{"formula": "In-on-Al substitutional defect near the amorphous Al2O3/amorphous InGa3Zn2O8 heterointerface", "case": "site in the amorphous InGa3Zn2O8 film, 0.0 Å off interface 2, CN = 4 (O)", "xc": "HSE06", "remark": "one site in one model; a metastable level; this method missed its lab check", "trap energy ET − EV for the +1/0 transition, with respect to the a-InGa3Zn2O8 valence band [eV]": 1.05, "trap depth below the conduction band of amorphous InGa3Zn2O8, +1/0 transition [eV]": 1.81, "trap energy ET − EV for the +1/0 transition, with respect to the a-Al2O3 valence band [eV]": 0.67, "trap depth below the conduction band of amorphous Al2O3, +1/0 transition [eV]": 4.76}